DFT results

r²SCAN run on Ba3ZnIn2 [Cmmm, #65] finished: interband ε_2 at 0.5 eV = 64, interband ε_2 at 0.75 eV = 37, interband ε_2 at 1 eV = 23, interband ε_2 at 1.25 eV = 19, interband ε_2 at 1.5 eV = 19, interband ε_2 at 2 eV = 15